DFT results

L12 TaRh3 (space group Pm-3m) by RPBE (remark: not checked against measurements) -> ρ₀ × λ, isotropic constant electron mean free path 9.98 ×10⁻¹⁶ Ω m²
clean ruthenium (0001) surface, reaction SiH2(NEt2)2 → SiH(NEt2)2* + H* (SiH2(NEt2)2 = bis(diethylamino)silane) at a full inhibitor layer of aniline (bound by aniline → C6H6N* + ½ H2; 1.9 per nm²), less one molecule per cell,, 1.57 nm² cell by r2SCAN+rVV10 (remark: not checked against measurements; from a constrained structure, not a true saddle) -> TS energy relative to separated reactants -3.86 eV
gas-phase reaction InH2(OEt) → InH(OEt) + H by CCSD(T)//PBE0-D3(BJ) (remark: not checked against measurements) -> bond strength as the dissociation enthalpy at T = 298 K 293.6 kJ mol⁻¹
amorphous gallium zinc oxide (Ga:Zn = 1:1 in atomic ratio) with interstitial hydrogen, 162-atom sample no. 1, Fermi level at the conduction band minimum, against ½H2 by r2SCAN meta-GGA (remark: a learned potential made the glass; not checked against measurements) -> defect formation energy at the lowest-energy site, q = +1 -0.62 eV, minimum E_form over sites (q = -1, non-hydride structures omitted at q = -1) 0.10 eV